Computed values

Within r2SCAN+rVV10, CaTiO3 in its perovskite form ((001)-oriented film under -1% biaxial strain, space group Pm, pseudocubic axes with a ≤ b) (remark: not checked against measurements; functionals disagree on whether it's polar) is found to have a mean Ti polar displacement along the a axis of 0.000 angstrom, an average polar displacement of Ti along b of 0.001 angstrom and a mean polar displacement Δ_Ti along c of 0.044 angstrom.
Ruddlesden-Popper Sr3Ti2O7 with 2 Zr for Ti in 2 formula units (lowest arrangement found, stress-free, space group P21, the ideal Ruddlesden-Popper cell's axes a ≤ b) was studied in GGA-PBEsol (remark: not checked against measurements; functionals disagree on whether it's polar; includes local shifts around the defects), where its mean Ti polar displacement along the a axis equals 0.003 angstrom, its average polar displacement of Ti along b equals 0.003 angstrom, its mean polar displacement Δ_Ti along c equals 0.000 angstrom and its ionic polarisation using formal charges equals 0.8 μC/cm².
Within r2SCAN+rVV10, Y-substituted rutile TiO2 (8-f.u. supercell, 2 Y_Ti, 1 oxygen vacancy) ((110) film with in-plane lattice fixed to RuO2, most favorable arrangement found, space group Cm, No. 8, a ≤ b in the ideal rutile frame) (remark: not checked against measurements; the rutile cell is partly reconstructed; for one orientation of the dopants; undoped rutile TiO2 comes out much too soft; includes local shifts around the defects) is found to have a mean Ti polar displacement along the a axis of 0.098 angstrom, an average polar displacement of Ti along b of 0.036 angstrom and a mean polar displacement Δ_Ti along c of 0.000 angstrom.
Within DFT-LDA, Ca-substituted Ruddlesden-Popper Sr3Ti2O7 (2 Ca on Sr sites per 2 f.u.) (lowest arrangement found, stress-free, space group Cc, the ideal Ruddlesden-Popper cell's axes a ≤ b) (remark: not checked against measurements; includes local shifts around the defects) is found to have a mean Ti polar displacement along the a axis of 0.037 angstrom, an average polar displacement of Ti along b of 0.037 angstrom and a mean polar displacement Δ_Ti along c of 0.007 angstrom.
Within r2SCAN+rVV10, a periodic (100) heterostructure of rutile-structured TiO2 and ZrO2 (alternating 2 and 2 cation planes, zero stress, space group Pc, ideal rutile axes) (remark: not checked against measurements; undoped rutile TiO2 comes out much too soft) is found to have a mean Ti polar displacement along the a axis of 0.000 angstrom, an average polar displacement of Ti along b of 0.008 angstrom and a mean polar displacement Δ_Ti along c of 0.223 angstrom.
Sc-substituted rutile TiO2 (8-f.u. supercell, 2 Sc_Ti, 1 oxygen vacancy) (epitaxial (001) film at -2% biaxial strain, lowest in energy of the configurations tested, Imm2, referred to ideal rutile axes, a ≤ b) was studied in DFT-LDA (remark: not checked against measurements; undoped rutile TiO2 comes out much too soft; includes local shifts around the defects), where its mean Ti polar displacement along the a axis equals 0.043 angstrom, its average polar displacement of Ti along b equals 0.043 angstrom, its mean polar displacement Δ_Ti along c equals 0.000 angstrom and its ionic polarisation using formal charges equals 6.1 μC/cm².
Al-substituted rutile TiO2 (16-f.u. supercell, 2 Al_Ti, 1 oxygen vacancy) (lowest arrangement found, (101) film strained 50% of the way to the lattice of IrO2, space group Cm, the ideal rutile cell's axes) was studied in DFT-LDA (remark: not checked against measurements; the rutile cell can't hold a distortion that may lower it; functionals give different space groups; for one orientation of the dopants; undoped rutile TiO2 comes out much too soft; includes local shifts around the defects), where its mean Ti polar displacement along the a axis equals 0.035 angstrom, its average polar displacement of Ti along b equals 0.033 angstrom and its mean polar displacement Δ_Ti along c equals 0.000 angstrom.
rutile TiO2 with 2 Bi for Ti and 1 O vacancy in 16 formula units (lowest arrangement found, stress-free, space group Cm, the ideal rutile cell's axes a ≤ b) was studied in GGA-PBEsol (remark: not checked against measurements; the rutile cell can't hold a distortion that may lower it; undoped rutile TiO2 comes out much too soft; includes local shifts around the defects), where its mean Ti polar displacement along the a axis equals 0.026 angstrom, its average polar displacement of Ti along b equals 0.026 angstrom and its mean polar displacement Δ_Ti along c equals 0.041 angstrom.
a (110) superlattice of rutile TiO2 and HfO2 (1 and 1 cation planes in turn, stress-free, space group Pm, the ideal rutile cell's axes a ≤ b) was studied in GGA-PBEsol (remark: not checked against measurements; undoped rutile TiO2 comes out much too soft), where its mean Ti polar displacement along the a axis equals 0.136 angstrom, its average polar displacement of Ti along b equals 0.136 angstrom and its mean polar displacement Δ_Ti along c equals 0.075 angstrom.
a periodic (100) heterostructure of rutile-structured TiO2 and HfO2 (alternating 1 and 3 cation layers, zero stress, space group P2, axes of the ideal rutile cell) was studied in GGA-PBEsol (remark: not checked against measurements; undoped rutile TiO2 comes out much too soft), where its mean Ti polar displacement along the a axis equals 0.000 angstrom, its average polar displacement of Ti along b equals 0.000 angstrom, its mean polar displacement Δ_Ti along c equals 0.272 angstrom and its ionic polarisation using formal charges equals 13.0 μC/cm².
Sc-substituted rutile TiO2 (8-f.u. supercell, 4 Sc_Ti, 2 oxygen vacancies) (lowest in energy of the arrangements tried, relaxed to σ_ij = 0, P1 space group, indexed on the ideal rutile cell with a ≤ b) was studied in GGA-PBEsol (remark: not checked against measurements; the rutile cell is probably only metastable; undoped rutile TiO2 comes out much too soft; includes local shifts around the defects), where its mean Ti polar displacement along the a axis equals 0.259 angstrom, its average polar displacement of Ti along b equals 0.061 angstrom, its mean polar displacement Δ_Ti along c equals 0.067 angstrom and its ionic polarisation using formal charges equals 17.2 μC/cm².
rutile TiO2 with 1 N for O and 1 interstitial H in 16 formula units (lowest arrangement found, stress-free, space group Cm, the ideal rutile cell's axes a ≤ b) was studied in r2SCAN+rVV10 (remark: not checked against measurements; the rutile cell can't hold a distortion that may lower it; undoped rutile TiO2 comes out much too soft; includes local shifts around the defects), where its mean Ti polar displacement along the a axis equals 0.041 angstrom, its average polar displacement of Ti along b equals 0.020 angstrom and its mean polar displacement Δ_Ti along c equals 0.000 angstrom.
Hf-substituted perovskite CaTiO3 (6 Hf on Ti sites per 8 formula units) (SQS, no configurational averaging, zero stress, space group: P1, pseudocubic axes: a ≤ b ≤ c) was studied in DFT-LDA (remark: not checked against measurements; includes local shifts around the defects), where its mean Ti polar displacement along the a axis equals 0.013 angstrom, its average polar displacement of Ti along b equals 0.001 angstrom and its mean polar displacement Δ_Ti along c equals 0.118 angstrom.
SrTiO3 perovskite with 2 Gd on Sr sites and 1 strontium vacancy per 8 f.u. (lowest arrangement found, stress-free, space group Pmm2, pseudocubic axes a ≤ b ≤ c) was studied in GGA-PBEsol (remark: not checked against measurements; omits the quantum motion that keeps real SrTiO3 non-polar; includes local shifts around the defects), where its mean Ti polar displacement along the a axis equals 0.000 angstrom, its average polar displacement of Ti along b equals 0.000 angstrom and its mean polar displacement Δ_Ti along c equals 0.195 angstrom.
PbTiO3 in its perovskite form ((001) film, 0% biaxial epitaxial strain, Amm2, a_pc ≤ b_pc) was studied in DFT-LDA (remark: not checked against measurements), where its mean Ti polar displacement along the a axis equals 0.152 angstrom, its average polar displacement of Ti along b equals 0.152 angstrom and its mean polar displacement Δ_Ti along c equals 0.000 angstrom.
anatase TiO2 with 2 Y for Ti and 1 O vacancy in 12 formula units (lowest arrangement found, stress-free, space group P1, the ideal anatase cell's axes a ≤ b) was studied in DFT-LDA (remark: not checked against measurements; includes local shifts around the defects), where its mean Ti polar displacement along the a axis equals 0.008 angstrom, its average polar displacement of Ti along b equals 0.014 angstrom and its mean polar displacement Δ_Ti along c equals 0.008 angstrom.